HSE06 gives polar orthorhombic (Pca21) ZrO2 with Si on 6.25% of the cation sites, with the dopants filling adjacent cation planes in turn, normal to the polar phase's b axis (stress-free, Zr30Si2O64 cell, single domain, axis 1 the long one and 3 along the polarization as counted from fluorite) (remark: not checked against measurements) an elastic stiffness C11 of 278 GPa, an elastic stiffness C22 of 369 GPa, an elastic stiffness C33 of 375 GPa, an elastic stiffness C23 of 132 GPa, an elastic stiffness C13 of 85 GPa and an elastic stiffness C12 of 111 GPa.

transition-state theory on optB88-vdW//r2SCAN+rVV10 (no better than guessing on published processes) gives the initial uptake of bis(ethylcyclopentadienyl)ruthenium after the inhibitor (dimethylamino)trimethylsilane (100 Pa; a full layer wherever it stays) on bare Ru(0001) versus amorphous Al2O3 with 7.2 OH per nm² (precursor at 10 Pa) (remark: r2SCAN+rVV10 missed its lab check on sticking probabilities; first steps on ideal surfaces, not a film's selectivity; one patch of a glass that a learned potential made; the slab has a lower form; this approach missed its lab check on selectivity; uptake on Ru(0001) is rough) a log10 of the ratio of the uptake rate on Ru(0001) to that on Al₂O₃ at 150 °C of 32.8.